[r²SCAN] Sm₄Mg₃Co₂ intermetallic (space group P2/m): formation energy = -0.1 eV per atom
[r²SCAN] Zr₃Ir intermetallic (space group Cmcm), 193Ir Mössbauer spectroscopy: quadrupole splitting (Ir) = 5.54 mm/s, field gradient Vzz (Ir) = 35.9 ×10²¹ V/m², field gradient's asymmetry (Ir) = 0.08
[r2SCAN+rVV10] Se₀.₅₁Te₀.₃₁Sb₀.₁₈ glass: mean coordination = 2.305
[r2SCAN with HSE06 band edges] Lu4Zr3O12 (space group P1), Nb on Zr's site, site 1a at 0.39 0.69 0.86: zero phonon line (hole capture at charge 0) = 4.17 eV
[r2SCAN + spin-orbit coupling] Sr2Al6O11 (space group Pnnm), holes (remark: The holes are so heavy that they may hop rather than move in bands, which the calculation assumes): highest power factor over relaxation time (300 K) = 2.5 ×10¹⁰ W/(m K² s), highest power factor over relaxation time (600 K) = 1.8 ×10¹⁰ W/(m K² s), highest power factor over relaxation time (900 K) = 1.8 ×10¹⁰ W/(m K² s)
[vdW-DF-cx] Cu2Sb (space group P4/nmm): formation energy = 0.0 eV per atom [observed: formation enthalpy -12.6 kJ/mol (γ)]
[r2SCAN+rVV10] wurtzite-type GaN(101̄0)/Sb(0001) interface (remark: this method failed its lab check): work of separation = 0.54 J/m², work of adhesion (at most twice the metal's surface energy) = 0.43 J/m², contact angle = 0 degrees
[r2SCAN+rVV10] lanthanum gold telluride (LaAu₃Te₃) (space group R3̄): quadrupole coupling size (Au) = 259 MHz, highest NQR line (Au) = 138 MHz
[r²SCAN] MnAu4 (space group I4/m): quadrupole coupling size (Au) = 56.7 MHz, highest NQR line (Au) = 30.0 MHz
[r²SCAN] BaCa2Zn (space group Immm): resistivity times mean free path along worst axis = 29.4 ×10⁻¹⁶ Ω m²
[r2SCAN + spin-orbit coupling] VCoGa intermetallic (space group P6₃/mmc): orbital moments (spins along c, Co) = 0.028 μB, orbital moments (spins along a, Co) = 0.037 μB
[r2SCAN+rVV10] Br₂Ce₂Ge (space group R3̄m): net magnetic moment = 0.0 μB per atom
[r²SCAN] Ti₂Fe₃Ir intermetallic (space group P6₃/mmc): field gradient Vzz (Ir) = -15.4 ×10²¹ V/m², field gradient's asymmetry (Ir) = 0.00, quadrupole coupling size (Ir) = 304 MHz, highest NQR line (Ir) = 152 MHz
[r²SCAN] copper magnesium tin oxide (CuMg₃₀SnO₃₂) (space group P4/mmm): formation energy = -2.8 eV per atom
[r2SCAN + spin-orbit coupling] barium manganese tantalum sulfide (Ba₂MnTaS₆) (space group Fm3̄m): orbital moments (spins along c, Mn) = 0.010 μB
[HSE06] Ru2Ge3 (space group Pbcn): undoped conductivity over relaxation time (a, 600 K) = 0.0014 ×10¹⁸ per Ω m s, undoped conductivity over relaxation time (a, 900 K) = 0.041 ×10¹⁸ per Ω m s, undoped conductivity over relaxation time (b, 600 K) = 0.0031 ×10¹⁸ per Ω m s, undoped conductivity over relaxation time (b, 900 K) = 0.089 ×10¹⁸ per Ω m s, undoped conductivity over relaxation time (c, 600 K) = 0.0013 ×10¹⁸ per Ω m s, undoped conductivity over relaxation time (c, 900 K) = 0.037 ×10¹⁸ per Ω m s